Calculated properties

* rhombohedral Ga2CuPdSc4 [R-3m, rhombohedral]: r²SCAN unscreened plasma energy of free electrons 3.56 eV, least unscreened plasma energy over polarisations 3.46 eV, lowest plasmon 13.75 eV, sunlight absorbed by an opaque piece 49 %, daylight through a 10 nm film 36 %, width of hyperbolic range 0.00 eV
* tetragonal Na7O2I3 [I4/mmm, tetragonal]: r²SCAN bulk modulus 27 GPa
* tetragonal CoMnTa4 [I422, tetragonal]: r²SCAN interband ε2 (0.5 eV) 84, interband ε2 (0.75 eV) 71, interband ε2 (1 eV) 51, interband ε2 (1.25 eV) 42, interband ε2 (1.5 eV) 36, interband ε2 (2 eV) 27
* hexagonal Sn3Rh9Ho3Si2 [P-62m, hexagonal]: r²SCAN mean interband ε2 from 800 to 2500 nm 39
* orthorhombic GaVNb [Imma, orthorhombic]: r²SCAN states at the Fermi level 0.63 per eV per atom
* monoclinic TcAg2Cl4F2 [C2/m, monoclinic]: r²SCAN+rVV10 shifted to the HSE06 gap theoretical onset above band gap 0.14 eV, onset of direct absorption at 10 per μm 3.26 eV, direct absorption at 589 nm 0.00 per μm, efficiency of an ideal solar cell 0.5 μm thick by direct absorption 5.9 %
* tetragonal CsGe [I41/acd, tetragonal]: r²SCAN shear modulus 8.1 GPa, Young's modulus 20.5 GPa, Poisson ratio 0.27, density 4.37 g/cm³, hydrostatic bulk modulus 14.9 GPa, universal anisotropy index 0.10; vs experiment: CsGe (cubic, P-43n): density 4.28 g/cm³
* BiSb [P2/m]: r²SCAN+rVV10 electrons per atom (filled shells, Sb 5p) 3.2, band centre from the Fermi level (filled shells, Sb 5p) -2.86 eV